{"formula": "TbBr", "sg": "R-3m, rhombohedral", "xc": "HSE06", "remark": "4f levels left out", "calculated bandgap [eV]": 0.83}
{"formula": "YPtAu", "sg": "I4mm, tetragonal", "xc": "r2SCAN", "absolute value of eQV_zz/h at the gold nucleus [MHz]": 184, "highest pure quadrupole resonance frequency of gold [MHz]": 92.1}
{"formula": "spinel FeCr2S4", "experiment": "density 3.83 g/cm³ (spinel, experimental density)", "xc": "r2SCAN", "atomisation energy per atom [eV atom⁻¹]": 4.29, "density [g cm⁻³]": 3.86}
{"formula": "α-quartz SiO2", "sg": "P3221, trigonal", "case": "complex formed by an O monovacancy and N incorporated on the O sublattice", "xc": "r2SCAN", "remark": "N_O–v_O(+1) is lower with its parts further apart", "binding energy of the complex (positive = bound) for N_O⁰ + V_O⁺ -> (N_O–V_O)⁺ [eV]": 2.22}
{"formula": "Ca2RuIrSi2", "sg": "P-4m2", "xc": "r2SCAN", "EFG Vzz (Ru) [×10²¹ V/m²]": 5.48}
{"formula": "YCo2", "sg": "P6/mmm, hexagonal", "xc": "r²SCAN + SOC", "magnetocrystalline anisotropy constant [MJ/m³]": -0.55, "magnetocrystalline anisotropy energy [meV per magnetic atom]": -0.090}
{"formula": "EuGdAuTe3", "sg": "P21/m, monoclinic", "xc": "r²SCAN+rVV10", "EFG Vzz (Au) [×10²¹ V/m²]": 9.24, "Au-site field-gradient asymmetry parameter": 0.56, "absolute value of eQV_zz/h at the gold nucleus [MHz]": 122, "highest pure quadrupole resonance frequency of gold [MHz]": 64.2}
{"formula": "PdPtSb2", "sg": "P-3m1, trigonal", "xc": "r2SCAN", "EFG Vzz (Pt) [×10²¹ V/m²]": -3.68, "Pt-site field-gradient asymmetry parameter": 0.00}
{"formula": "BaSrGe", "sg": "Pnma, orthorhombic", "case": "holes", "xc": "HSE06 + SOC", "S (600 K, doping 1e+21 cm⁻³) [uV/K]": 68}
{"formula": "Ag7Au3Sn", "sg": "P3m1", "case": "197Au Mössbauer spectrum", "xc": "r2SCAN", "ΔEQ(Au) [mm/s]": 1.34, "EFG Vzz (Au) [×10²¹ V/m²]": 11.3, "Au-site field-gradient asymmetry parameter": 0.85}
{"formula": "Ba8RhAg2Au", "sg": "P2/m, monoclinic", "xc": "r2SCAN", "EFG Vzz (Au) [×10²¹ V/m²]": 7.45, "Au-site field-gradient asymmetry parameter": 0.88}
{"formula": "Sr2AlSbTe5", "sg": "Cmc21, orthorhombic", "xc": "r²SCAN+rVV10", "root-mean-square displacement of Sr along one axis at 298 K [angstrom]": 0.130, "root-mean-square displacement of Al along one axis at 298 K [angstrom]": 0.113, "root-mean-square displacement of Sb along one axis at 298 K [angstrom]": 0.115, "root-mean-square displacement of Te along one axis at 298 K [angstrom]": 0.114}
{"formula": "Cu3MnSe2S2", "sg": "C2, monoclinic", "xc": "r2SCAN", "root-mean-square displacement of Cu along one axis at 0 K [angstrom]": 0.053, "root-mean-square displacement of Mn along one axis at 0 K [angstrom]": 0.050, "root-mean-square displacement of Se along one axis at 0 K [angstrom]": 0.046, "root-mean-square displacement of S along one axis at 0 K [angstrom]": 0.055}
{"formula": "ScHf2TiN4", "sg": "P2/m", "xc": "r2SCAN", "C35 [GPa]": -4.3}
{"formula": "LaNi4Pt", "sg": "Cmmm, orthorhombic", "xc": "r2SCAN", "EFG Vzz (Pt) [×10²¹ V/m²]": -32.3, "Pt-site field-gradient asymmetry parameter": 0.71}
{"formula": "Ruddlesden–Popper Nd2Ti2O5S2", "case": "Nb incorporated on the Ti sublattice, in the growth that favours it most", "xc": "r²SCAN with HSE06 band edges", "remark": "further charges may be stable", "formation energy with the Fermi level at midgap [eV]": -0.50}